{"formula": "Y5AsS4(010) surface", "sg": "Immm, no. 71", "xc": "r2SCAN", "surface energy γ [J m⁻²]": 0.71}
{"formula": "MgIn2N2", "sg": "R-3m", "xc": "r2SCAN", "r2SCAN-BTE κ_l ∥ a at room temperature [W m-1 K-1]": 9.90, "lattice contribution to the thermal conductivity along b at room temperature (Boltzmann transport, r2SCAN meta-GGA) [W m-1 K-1]": 9.90, "lattice thermal conductivity along the c axis at room temperature (BTE, r2SCAN) [W m-1 K-1]": 9.25, "cutoff MFP giving half of the total lattice thermal conductivity at room temperature by the BTE with the r2SCAN meta-GGA [nm]": 35.0, "isotope-pure κ_ph at room temperature, averaged over directions (BTE, r2SCAN) [W m-1 K-1]": 9.71, "proportion of heat-carrying phonon scattering due to four-phonon interactions in an r2SCAN BTE calculation at room temperature [%]": 6.8}
{"formula": "Ag3BO3", "sg": "R-3c, no. 167", "xc": "DD-r²SCANH with spin-orbit coupling", "calculated E_g [eV]": 2.79}
{"formula": "Dy-Zr compound DyZr2", "sg": "Cmcm, no. 63", "xc": "r2SCAN", "remark": "4f levels left out", "calculated E_g [eV]": 0.00}
{"formula": "Sr7Bi3O2", "sg": "I4/mmm", "xc": "r2SCAN", "formation enthalpy [eV atom⁻¹]": -1.69}
{"formula": "Cu2CoO4 (copper cobalt oxide)", "sg": "Fd-3m, no. 227", "xc": "r²SCAN+U", "remark": "without scattering by electrons or spins", "lattice thermal conductivity along the a axis at room temperature from the Boltzmann transport equation with r2SCAN+U [W m-1 K-1]": 40.15, "lattice contribution to the thermal conductivity along b at room temperature (Peierls–Boltzmann equation, r2SCAN with a Hubbard U correction) [W m-1 K-1]": 40.15, "κ_ph ∥ c (300 K, BTE, r2SCAN with Hubbard U) [W m-1 K-1]": 40.15, "phonon thermal conductivity κ_ph in the direction where it is highest, from the Boltzmann equation with r2SCAN+U at room temperature [W m-1 K-1]": 40.15, "average lattice thermal conductivity of the isotopically pure crystal at room temperature (BTE, r2SCAN+U) [W m-1 K-1]": 40.57}
{"formula": "MgCdSi2As4", "sg": "I-4", "xc": "r²SCAN+rVV10", "rigidity modulus [GPa]": 33, "Young's modulus E [GPa]": 85}
{"formula": "Cd4TeSe3", "sg": "I-42m", "xc": "r²SCAN+rVV10", "crystal density [g/cc]": 5.66, "energy above the lowest-energy combination of other phases [meV/atom]": 8, "E_coh [eV atom⁻¹]": 2.66}
{"formula": "ordered SrZr0.75Ti0.25O3", "sg": "P-1, no. 2", "xc": "r2SCAN", "ion-clamped dielectric constant (r²SCAN)": 4.54}
{"formula": "Zr3SnO8", "sg": "P1", "xc": "r2SCAN", "rigidity modulus [GPa]": 86, "Young's modulus E [GPa]": 226}
{"formula": "KY(TeO3)2(101) surface", "sg": "Pnma, no. 62", "xc": "r2SCAN", "ionisation energy [eV]": 5.55}
{"formula": "Sc-Hf-Ru-Rh compound ScHfRuRh", "sg": "F-43m, no. 216", "xc": "r2SCAN", "volume per atom [Å³/atom]": 16.7}
{"formula": "Cd2SiS4", "sg": "I-42m", "xc": "strained cells' levels (r²SCAN, without spin-orbit coupling)", "electron DP constant [eV]": 4.4}
{"formula": "Zr2CuSi2 (zirconium copper silicide)", "sg": "C2/m, no. 12", "xc": "r2SCAN", "formation enthalpy [eV atom⁻¹]": -0.81}
{"formula": "Sm6MgGe2S14", "sg": "P3", "xc": "HSE06", "remark": "4f levels left out", "calculated min. direct gap [eV]": 3.07, "calculated band gap with SOC [eV]": 2.85}
{"formula": "BiSc3S6 (bismuth scandium sulfide)", "sg": "P2_1/m, no. 11", "xc": "HSE06", "volume per atom [Å³/atom]": 20.9}
{"formula": "LiSn4Te7 (lithium tin telluride)", "sg": "P-3m1, no. 164", "xc": "r²SCAN+rVV10", "incompressibility [GPa]": 32}
{"formula": "Li-La-Ni compound Li3La2Ni2", "sg": "Cmmm, no. 65", "xc": "r2SCAN", "relative spread of the superconducting gap over the Fermi surface (r2SCAN, with any SOC correction) [%]": 92, "intrinsic London penetration depth from r²SCAN, with any correction for spin-orbit coupling [nm]": 94, "r2SCAN superconducting coherence length in the clean limit, including any spin-orbit correction [nm]": 150, "r2SCAN λ⟨ω²⟩ with spin-orbit correction where applied [meV²]": 107, "logarithmic moment ω_log of the Eliashberg spectral function at the r2SCAN level, after any spin-orbit correction [meV]": 8.5, "μ₀H_c(0 K) [mT]": 18}
{"formula": "Dy-Fe-Al compound DyFe2Al", "sg": "P-3m1, no. 164", "xc": "r2SCAN", "rigidity modulus [GPa]": 58, "Young's modulus E [GPa]": 145}
{"formula": "Sc7In3", "sg": "Immm", "xc": "r2SCAN", "remark": "the magnetic order is undecided", "maximum magnetic moment on an individual atom [μ_B]": 0.45, "μ_0M_s [T]": 0.19, "absolute spin polarisation at the Fermi level [%]": 69, "energy gain of the FM state over the most stable alternative spin configuration [meV per magnetic atom]": 2}
{"formula": "TbFe2Ge2 (terbium iron germanide)", "sg": "I4/mmm, no. 139", "xc": "r²SCAN, with independent particles", "film k at 365 nm": 1.89, "refractive index n of the film at 365 nm": 2.65}
{"formula": "BiPtSe (bismuth platinum selenide)", "sg": "P2_13, no. 198", "xc": "r²SCAN+rVV10", "net magnetization [μ_B/atom]": 0.00}
{"formula": "La3MgO (lanthanum magnesium oxide)", "sg": "Pm-3m, no. 221", "xc": "phonons alone in r²SCAN, at 300 K", "electron mean free path at room temperature [nm]": 5.4, "intrinsic (phonon-limited) resistivity ρ at room temperature [uOhm cm]": 26.01}
{"formula": "Cd3O(OH)4", "sg": "P-3m1, no. 164", "xc": "r²SCAN+D4", "crystal density [g/cc]": 5.55, "energy above the lowest-energy combination of other phases [meV/atom]": 23}